First-principles data

1. Sc3As2S in P-3m1: PBEsol+SOC calculated band gap 0.0 eV